DFT results

Crystal & Case & Method & Remark & Result \\
\hline
O$_2$ on the α-cristobalite SiO$_2$(101) facet with 4.9 Si–H bonds per nm² & coverage 0.61 per nm², reacted: O2H (with H from the surface, on Si) & RPBE-D3//r²SCAN+rVV10 & not checked against measurements; other products may be lower & reactive adsorption energy from the gas (negative if exothermic) -1.99 eV \\
monoclinic HfO$_2$ & Mg$_{Hf}$-Mg$_{Hf}$, charge -2, atom: O with 1 O at 1.49 Å, 1 Mg at 2.04 Å and 1 Hf at 2.20 Å, 2.0 Å from the defect & r²SCAN ΔSCF & such values missed their lab check & O 1s core-level shift relative to the same site in the perfect crystal 1.76 eV; O 1s XPS chemical shift vs. the mean of all oxygen sites in the defect-free crystal 1.52 eV; initial-state O 1s binding-energy shift with respect to the corresponding site in the pristine crystal 1.60 eV; final-state contribution to the O 1s core-level shift relative to the same site in the perfect crystal 0.16 eV \\